r2SCAN meta-GGA gives an O atom (bonded to 2 Ga and 2 Zn; 2.52 Å from the defect) at interstitial H (charge -1; as H on metal; nearest metals Ga at 1.7 Å, In at 2.3 Å, Ga at 2.5 Å, Ga at 2.6 Å and Zn at 3.1 Å) in amorphous InGaZnO<sub>4</sub> generated with a cooling rate of 270 K/ps (remark: such values missed their lab check; a learned potential made the glass; usually not the lowest form at this charge) a C_Q (e²qQ/h) of ¹⁷O of 3.75 MHz and an electric field gradient asymmetry parameter of 0.88.